Computed values

## NbWS4 in P-6m2, +4.5% biaxial strain in the (0001) plane, other dimensions held
GFN1-xTB (tight binding) results
DOS near EF (about ±0.2 eV): 0.817 states/eV per atom
strain energy: 38.77 meV atom⁻¹
direction-averaged in-plane stress σip (positive for tension): 7.426 GPa

## TiTaAl₆ in Cmmm, -1% biaxial strain in the (001) plane
PBEsol results
DOS near EF (about ±0.2 eV): 0.294 states/eV per atom
strain energy: 3.375 meV atom⁻¹
direction-averaged in-plane stress σip (positive for tension): -3.439 GPa

## TiCo₂Pd in P4mm, on the lattice of MnCo2Pd
PBE results
DOS near EF (about ±0.2 eV): 1.157 states/eV per atom
Fermi velocity averaged over the Fermi surface: 2.068 10⁵ m/s
spin polarisation near the Fermi level: -26.74 %
maximum site-projected spin moment: 1.808 μB

## tungsten ditelluride (WTe₂), 2D form, +2% uniaxial strain in its plane, at right angles to a shortest lattice vector
WC results
DOS near EF (about ±0.2 eV): 0.189 states/eV per atom
strain energy: 5.243 meV atom⁻¹
in-plane uniaxial stress (+ tensile, − compressive): 2.106 N/m

## ZrTaMn in Imma, -3% biaxial strain in the (010) plane
PBE results
DOS near EF (about ±0.2 eV): 0.796 states/eV per atom
strain energy: 28.29 meV atom⁻¹
direction-averaged in-plane stress σip (positive for tension): -8.745 GPa

## Co₂NiAg in Pmm2
optB88-vdW results
DOS near EF (about ±0.2 eV): 1.175 states/eV per atom
Fermi velocity averaged over the Fermi surface: 2.346 10⁵ m/s
spin polarisation near the Fermi level: -71.77 %
maximum site-projected spin moment: 1.643 μB

## HfMo3N4 in C2/m
PBE results
DOS near EF (about ±0.2 eV): 0.375 states/eV per atom

## RbCu₄Te₃ in P4/mmm, +1.5% biaxial strain in the (001) plane
r²SCAN results
DOS near EF (about ±0.2 eV): 0.340 states/eV per atom
strain energy: 1.065 meV atom⁻¹
direction-averaged in-plane stress σip (positive for tension): 0.360 GPa

## cubic trivanadium silicide, +2% biaxial strain in the (001) plane, other dimensions held
PW91 results
DOS near EF (about ±0.2 eV): 1.509 states/eV per atom

## KBi₂ in Fd3̄m
AM05+SOC results
remark: doubtful: the k-mesh, or the interpolation on it, may be too coarse
DOS near EF (about ±0.2 eV): 0.493 states/eV per atom

## FeRu in P4/nmm
MS2 results
DOS near EF (about ±0.2 eV): 0.948 states/eV per atom
spin polarisation near the Fermi level: 4.31 %
maximum site-projected spin moment: 2.290 μB

## WMoN2 in P-3m1
RPBE results
DOS near EF (about ±0.2 eV): 0.458 states/eV per atom
Fermi velocity averaged over the Fermi surface: 7.137 10⁵ m/s

## MnNi4Co5 in P3m1, -1.5% uniaxial strain along [1-100]
PBEsol results
DOS near EF (about ±0.2 eV): 1.236 states/eV per atom
spin polarisation near the Fermi level: -44.66 %
maximum site-projected spin moment: 1.701 μB
strain energy: 2.231 meV atom⁻¹
uniaxial stress σ (positive in tension): -4.802 GPa

## B2 AuMn in Pm-3m
LDA results
remark: not the ground state
DOS near EF (about ±0.2 eV): 0.715 states/eV per atom
Fermi velocity averaged over the Fermi surface: 5.442 10⁵ m/s
spin polarisation near the Fermi level: -53.13 %
maximum site-projected spin moment: 3.826 μB
lab value: AuMn (phase not stated): ordered moment 4.6 μB (for Mn, neutron diffraction)

## FeNi₃B₄ in Cm
PBE results
DOS near EF (about ±0.2 eV): 0.376 states/eV per atom
spin polarisation near the Fermi level: 21.80 %
maximum site-projected spin moment: 0.464 μB

## Cr₄Sn₂CN in P3̄m1
WC results
DOS near EF (about ±0.2 eV): 0.712 states/eV per atom
spin polarisation near the Fermi level: -10.65 %
maximum site-projected spin moment: 1.113 μB

## WTi₂ in I4/mmm, +1.5% biaxial strain in the (001) plane
PBE results
DOS near EF (about ±0.2 eV): 1.758 states/eV per atom
Fermi velocity averaged over the Fermi surface: 2.566 10⁵ m/s

## RbZrBr₃ in P6₃/mmc, +1.5% shear strain between [1-100] and [11-20]
PBEsol results
DOS near EF (about ±0.2 eV): 0.474 states/eV per atom
strain energy: 0.100 meV atom⁻¹
shear stress τ: 0.078 GPa

## Pt₄Pd in R3̄m, +1.6% biaxial strain in the (0001) plane
PBE results
DOS near EF (about ±0.2 eV): 1.892 states/eV per atom
strain energy: 7.023 meV atom⁻¹
direction-averaged in-plane stress σip (positive for tension): 4.349 GPa

## In₂Mn₂N₃Cl₃ in P6̄m2, on the lattice of Y2Mn2N3Cl3
PBE+U results
DOS near EF (about ±0.2 eV): 0.224 states/eV per atom
spin polarisation near the Fermi level: 70.68 %
maximum site-projected spin moment: 4.444 μB

## CdSn₃O₄ in Pmm2
PBEsol results
remark: doubtful
DOS near EF (about ±0.2 eV): 0.104 states/eV per atom

## Sr2TiRuO6 in P4/mmm
LDA (VWN) results
DOS near EF (about ±0.2 eV): 0.376 states/eV per atom

## Zr₂Al in I4/mcm
PBEsol results
DOS near EF (about ±0.2 eV): 1.146 states/eV per atom

## Ta₂W₂CN₃ in Imm2, +2.4% uniaxial strain along [100]
PBEsol results
DOS near EF (about ±0.2 eV): 0.248 states/eV per atom
strain energy: 10.86 meV atom⁻¹
uniaxial stress σ (positive in tension): 13.90 GPa

## TiVO4 in I-4m2, +2% biaxial strain in the (110) plane
PBEsol results
DOS near EF (about ±0.2 eV): 0.534 states/eV per atom
spin polarisation near the Fermi level: 91.57 %
maximum site-projected spin moment: 0.756 μB
strain energy: 5.454 meV atom⁻¹
direction-averaged in-plane stress σip (positive for tension): 3.993 GPa

## GaVS₄ in Cmmm, at 10 GPa
PBE results
DOS near EF (about ±0.2 eV): 0.382 states/eV per atom

## Li₃SeS₂ in P4/mmm
PW91 results
DOS near EF (about ±0.2 eV): 0.312 states/eV per atom

## Nb₂Si₃C₅ in R3m, +2% uniaxial strain along [0001], other dimensions held
PBEsol results
DOS near EF (about ±0.2 eV): 0.404 states/eV per atom
strain energy: 5.342 meV atom⁻¹
uniaxial stress σ (positive in tension): 7.313 GPa

## B2 TiPd in Pm3̄m
AM05 results
DOS near EF (about ±0.2 eV): 1.492 states/eV per atom
Fermi velocity averaged over the Fermi surface: 3.737 10⁵ m/s

## VNbSe4 in P-6m2, +0.8% biaxial strain in the (0001) plane
LDA results
DOS near EF (about ±0.2 eV): 0.754 states/eV per atom
spin polarisation near the Fermi level: -16.40 %
maximum site-projected spin moment: 0.755 μB

## Pt₂GeSi in Pmc2₁, +3.38% shear strain between [001] and [100]
RPBE results
DOS near EF (about ±0.2 eV): 0.234 states/eV per atom

## Re₂Si in P6₃/mmc
PBEsol results
DOS near EF (about ±0.2 eV): 0.943 states/eV per atom